First-principles data

[GGA-PBEsol] MnFe3Si4 [R3]: formation energy = -0.59 eV atom⁻¹
[SevenNet-0 (machine-learned potential)] Ag2SO3 [P21/c]: formation energy = -0.74 eV atom⁻¹; vs lab value: formation enthalpy = -117.3 kcal/mol (298 K)
[r²SCAN] tetragonal Ba2IrO4 [P4/mmm, No. 123]: formation energy = -2.14 eV atom⁻¹
[r2SCAN-L] monoclinic H2MgF4 [C2/m, No. 12] (remark: doubtful: it includes the strain energy of another functional's geometry): formation energy = -2.38 eV atom⁻¹
[HSE] Ba2CoAl [R3m]: formation energy = 0.23 eV atom⁻¹
[HSE] rhombohedral Li2CaMgBr6 [R3, No. 146]: formation energy = -1.85 eV atom⁻¹
[SOGGA] tetragonal ordered Zr0.5Ti0.5SiSe [P4mm, No. 99]: formation energy = -1.11 eV atom⁻¹
[MACE-MPA-0 (machine-learned potential)] cubic VHg [Pm-3m, No. 221] (remark: not the ground state): formation energy = 0.48 eV atom⁻¹